Simulation summary

At the a collision-limit estimate on r2SCAN-D4//PBE0-D3(BJ) level, the gas-phase reaction Cu(hfac)(CNMe) → Cu(hfac) + CNMe (CNMe: methyl isocyanide, hfac: hexafluoroacetylacetonato) (remark: not checked against measurements) shows a log10 of an upper bound on the high-pressure rate constant in s⁻¹ (200 °C) of -8.4, a log10 of an upper bound on the high-pressure rate constant in s⁻¹ (300 °C) of -3.9 and a log10 of an upper bound on the high-pressure rate constant in s⁻¹ (400 °C) of -0.8.
At the HSE06+D3(BJ)//r2SCAN+rVV10 level, a 2-atom Ta cluster on bare α-Al2O3(0001) (lowest form found, unreacted with the surface) (remark: the same calculation in r2SCAN+rVV10 missed its lab check) shows a binding energy per atom against isolated adatoms (positive if bound) of 0.86 eV, an energy to detach one atom as an isolated adatom of 1.71 eV and a binding energy per atom against free atoms (positive if bound) of 4.52 eV.